Calculated properties

With DFT-PBEsol, we obtain for In2GaSb3 (P3m1) (uniaxially strained by -2% along [0001]) an average DOS within approximately ±0.2 eV of the Fermi level of 0.037 states/eV per atom, a ΔE vs. the undeformed cell of 3.118 meV atom⁻¹ and a uniaxial stress (+ tensile, − compressive) of -1.466 GPa.